With derived from HSE06, and from the study of doping limits (r²SCAN+rVV10, against HSE06's band edges), we obtain for Mg2ScSbN4 (#13) a width of the Fermi-level window between the doping limits of 0.08 eV.
Calculations on luzonite-type InGa3As4 with derived from HSE06, and from the study of doping limits (r²SCAN+rVV10, against HSE06's band edges) yield a width of the Fermi-level window between the doping limits of 2.28 eV.